DFT results

Compound  Symmetry  Theory  Result
CaPdZn₁₁  No. 12  r2SCAN  plasma frequency 5.56 eV; rms band velocity at the Fermi level 7.38 ×10⁵ m/s; ρλ 12.6 ×10⁻¹⁶ Ω m²; lowest free-carrier plasma energy 5.11 eV; maximum plasma frequency 6.17 eV; best-axis ρλ 10.8 ×10⁻¹⁶ Ω m²
MgCuIn₂  No. 63  r2SCAN  plasma frequency 6.30 eV; rms band velocity at the Fermi level 11.1 ×10⁵ m/s; ρλ 14.5 ×10⁻¹⁶ Ω m²; lowest free-carrier plasma energy 5.29 eV; maximum plasma frequency 6.76 eV; best-axis ρλ 12.5 ×10⁻¹⁶ Ω m²
BaAgGa  No. 12  r2SCAN  plasma frequency 2.90 eV; rms band velocity at the Fermi level 4.71 ×10⁵ m/s; ρλ 31.8 ×10⁻¹⁶ Ω m²; lowest free-carrier plasma energy 1.91 eV; maximum plasma frequency 3.55 eV; best-axis ρλ 21.5 ×10⁻¹⁶ Ω m²
BaPd₄SnAs₂  No. 123  r2SCAN  plasma frequency 4.29 eV; rms band velocity at the Fermi level 5.48 ×10⁵ m/s; ρλ 15.3 ×10⁻¹⁶ Ω m²; lowest free-carrier plasma energy 3.40 eV; maximum plasma frequency 4.67 eV; best-axis ρλ 13.0 ×10⁻¹⁶ Ω m²
LaNi₂Ir  No. 160  r2SCAN  plasma frequency 3.51 eV; rms band velocity at the Fermi level 3.64 ×10⁵ m/s; ρλ 15.8 ×10⁻¹⁶ Ω m²; lowest free-carrier plasma energy 2.34 eV; maximum plasma frequency 3.97 eV; best-axis ρλ 12.8 ×10⁻¹⁶ Ω m²
ScZrFe₂  No. 225  r2SCAN  plasma frequency 3.16 eV; rms band velocity at the Fermi level 2.35 ×10⁵ m/s; ρλ 12.7 ×10⁻¹⁶ Ω m²
Cu₂Ag₃In₄  No. 12  r2SCAN  plasma frequency 6.42 eV; rms band velocity at the Fermi level 10.4 ×10⁵ m/s; ρλ 13.0 ×10⁻¹⁶ Ω m²; lowest free-carrier plasma energy 5.45 eV; maximum plasma frequency 7.06 eV; best-axis ρλ 11.5 ×10⁻¹⁶ Ω m²
Y₅Rh₂Pt₂  No. 64  r2SCAN  plasma frequency 2.27 eV; rms band velocity at the Fermi level 2.98 ×10⁵ m/s; ρλ 30.0 ×10⁻¹⁶ Ω m²; lowest free-carrier plasma energy 2.16 eV; maximum plasma frequency 2.39 eV; best-axis ρλ 25.7 ×10⁻¹⁶ Ω m²
WMnPd₆  No. 123  r2SCAN  plasma frequency 2.68 eV; rms band velocity at the Fermi level 3.65 ×10⁵ m/s; ρλ 29.2 ×10⁻¹⁶ Ω m²; lowest free-carrier plasma energy 1.84 eV; maximum plasma frequency 3.01 eV; best-axis ρλ 22.9 ×10⁻¹⁶ Ω m²
BaPtZn₃  No. 63  r2SCAN  plasma frequency 3.70 eV; rms band velocity at the Fermi level 5.19 ×10⁵ m/s; ρλ 20.6 ×10⁻¹⁶ Ω m²; lowest free-carrier plasma energy 2.29 eV; maximum plasma frequency 4.66 eV; best-axis ρλ 14.1 ×10⁻¹⁶ Ω m²
Hf₂NiB₂  No. 65  r2SCAN  plasma frequency 3.85 eV; rms band velocity at the Fermi level 4.12 ×10⁵ m/s; ρλ 14.5 ×10⁻¹⁶ Ω m²; lowest free-carrier plasma energy 2.23 eV; maximum plasma frequency 4.81 eV; best-axis ρλ 9.72 ×10⁻¹⁶ Ω m²
CoNiGa3  Imma  r2SCAN  plasma frequency 3.27 eV; rms band velocity at the Fermi level 4.15 ×10⁵ m/s; ρλ 20.8 ×10⁻¹⁶ Ω m²; lowest free-carrier plasma energy 2.48 eV; maximum plasma frequency 4.44 eV; best-axis ρλ 11.1 ×10⁻¹⁶ Ω m²
MnFeNi₆  No. 123  r2SCAN  plasma frequency 5.93 eV; rms band velocity at the Fermi level 5.90 ×10⁵ m/s; ρλ 10.3 ×10⁻¹⁶ Ω m²; lowest free-carrier plasma energy 5.87 eV; maximum plasma frequency 6.04 eV; best-axis ρλ 10.2 ×10⁻¹⁶ Ω m²
MgTaPd₂  No. 123  r2SCAN  plasma frequency 5.78 eV; rms band velocity at the Fermi level 6.53 ×10⁵ m/s; ρλ 10.1 ×10⁻¹⁶ Ω m²; lowest free-carrier plasma energy 5.64 eV; maximum plasma frequency 5.85 eV; best-axis ρλ 9.31 ×10⁻¹⁶ Ω m²
Ca2GeSi2  C2/m  r2SCAN  plasma frequency 2.27 eV; rms band velocity at the Fermi level 4.24 ×10⁵ m/s; ρλ 44.6 ×10⁻¹⁶ Ω m²; lowest free-carrier plasma energy 1.62 eV; maximum plasma frequency 3.02 eV; best-axis ρλ 28.0 ×10⁻¹⁶ Ω m²
ZrTa4Nb5  P4/mmm  r2SCAN  plasma frequency 6.44 eV; rms band velocity at the Fermi level 4.54 ×10⁵ m/s; ρλ 5.80 ×10⁻¹⁶ Ω m²; lowest free-carrier plasma energy 4.54 eV; maximum plasma frequency 7.20 eV; best-axis ρλ 4.61 ×10⁻¹⁶ Ω m²
PrCoGe2  Cmcm  r2SCAN  plasma frequency 2.62 eV; rms band velocity at the Fermi level 3.73 ×10⁵ m/s; ρλ 29.8 ×10⁻¹⁶ Ω m²; lowest free-carrier plasma energy 1.84 eV; maximum plasma frequency 3.33 eV; best-axis ρλ 20.9 ×10⁻¹⁶ Ω m²
Mg₂Rh₆C  No. 225  r2SCAN  plasma frequency 4.69 eV; rms band velocity at the Fermi level 4.42 ×10⁵ m/s; ρλ 10.3 ×10⁻¹⁶ Ω m²
HfFeB₄  No. 65  r2SCAN  plasma frequency 2.24 eV; rms band velocity at the Fermi level 2.74 ×10⁵ m/s; ρλ 28.7 ×10⁻¹⁶ Ω m²; lowest free-carrier plasma energy 2.07 eV; maximum plasma frequency 2.44 eV; best-axis ρλ 23.7 ×10⁻¹⁶ Ω m²
V3Rh2Pt  Imma  r2SCAN  plasma frequency 4.36 eV; rms band velocity at the Fermi level 3.56 ×10⁵ m/s; ρλ 10.3 ×10⁻¹⁶ Ω m²; lowest free-carrier plasma energy 3.81 eV; maximum plasma frequency 5.01 eV; best-axis ρλ 7.77 ×10⁻¹⁶ Ω m²
Ta₃B₄  No. 71  r2SCAN  plasma frequency 6.03 eV; rms band velocity at the Fermi level 7.71 ×10⁵ m/s; ρλ 10.8 ×10⁻¹⁶ Ω m²; lowest free-carrier plasma energy 5.60 eV; maximum plasma frequency 6.60 eV; best-axis ρλ 8.90 ×10⁻¹⁶ Ω m²
Hf2Cu2Sn  P4/mbm  r2SCAN  plasma frequency 2.35 eV; rms band velocity at the Fermi level 3.72 ×10⁵ m/s; ρλ 36.6 ×10⁻¹⁶ Ω m²; lowest free-carrier plasma energy 2.16 eV; maximum plasma frequency 2.68 eV; best-axis ρλ 28.5 ×10⁻¹⁶ Ω m²
Li₁₃Cd₃  No. 38  r2SCAN  plasma frequency 4.75 eV; rms band velocity at the Fermi level 6.49 ×10⁵ m/s; ρλ 15.2 ×10⁻¹⁶ Ω m²; lowest free-carrier plasma energy 4.52 eV; maximum plasma frequency 4.93 eV; best-axis ρλ 14.5 ×10⁻¹⁶ Ω m²
BaCu6P4  I4/mmm  r2SCAN  plasma frequency 4.42 eV; rms band velocity at the Fermi level 5.23 ×10⁵ m/s; ρλ 13.8 ×10⁻¹⁶ Ω m²; lowest free-carrier plasma energy 2.37 eV; maximum plasma frequency 5.15 eV; best-axis ρλ 10.4 ×10⁻¹⁶ Ω m²
Na₃ThPu₂Se₆  No. 12  r2SCAN+rVV10  plasma frequency 0.55 eV; rms band velocity at the Fermi level 0.62 ×10⁵ m/s; ρλ 115 ×10⁻¹⁶ Ω m²; lowest free-carrier plasma energy 0.28 eV; maximum plasma frequency 0.73 eV; best-axis ρλ 64.7 ×10⁻¹⁶ Ω m²
Ag3Au4Ga  Immm  r2SCAN  plasma frequency 7.35 eV; rms band velocity at the Fermi level 11.7 ×10⁵ m/s; ρλ 11.0 ×10⁻¹⁶ Ω m²; lowest free-carrier plasma energy 7.07 eV; maximum plasma frequency 7.79 eV; best-axis ρλ 9.72 ×10⁻¹⁶ Ω m²
ordered W₀.₅Mo₀.₅MnP₂  No. 187  r2SCAN  plasma frequency 3.04 eV; rms band velocity at the Fermi level 3.33 ×10⁵ m/s; ρλ 18.9 ×10⁻¹⁶ Ω m²; lowest free-carrier plasma energy 2.84 eV; maximum plasma frequency 3.13 eV; best-axis ρλ 16.7 ×10⁻¹⁶ Ω m²
Au₅Sb  No. 65  r2SCAN  plasma frequency 6.09 eV; rms band velocity at the Fermi level 9.21 ×10⁵ m/s; ρλ 12.9 ×10⁻¹⁶ Ω m²; lowest free-carrier plasma energy 5.51 eV; maximum plasma frequency 6.76 eV; best-axis ρλ 10.6 ×10⁻¹⁶ Ω m²
Hf6MnGe2  P-62m  r2SCAN  plasma frequency 2.58 eV; rms band velocity at the Fermi level 3.11 ×10⁵ m/s; ρλ 23.8 ×10⁻¹⁶ Ω m²; lowest free-carrier plasma energy 1.62 eV; maximum plasma frequency 3.83 eV; best-axis ρλ 10.9 ×10⁻¹⁶ Ω m²
Ba8Rh3Pt  R-3m  r2SCAN+rVV10  plasma frequency 2.86 eV; rms band velocity at the Fermi level 4.38 ×10⁵ m/s; ρλ 27.6 ×10⁻¹⁶ Ω m²; lowest free-carrier plasma energy 2.69 eV; maximum plasma frequency 3.18 eV; best-axis ρλ 22.3 ×10⁻¹⁶ Ω m²
SrCa₂LaPd  No. 123  r2SCAN  plasma frequency 2.60 eV; rms band velocity at the Fermi level 4.27 ×10⁵ m/s; ρλ 31.6 ×10⁻¹⁶ Ω m²; lowest free-carrier plasma energy 2.30 eV; maximum plasma frequency 3.13 eV; best-axis ρλ 21.8 ×10⁻¹⁶ Ω m²
PdIn₆  No. 123  r2SCAN  plasma frequency 7.50 eV; rms band velocity at the Fermi level 10.9 ×10⁵ m/s; ρλ 10.0 ×10⁻¹⁶ Ω m²; lowest free-carrier plasma energy 6.93 eV; maximum plasma frequency 7.77 eV; best-axis ρλ 9.51 ×10⁻¹⁶ Ω m²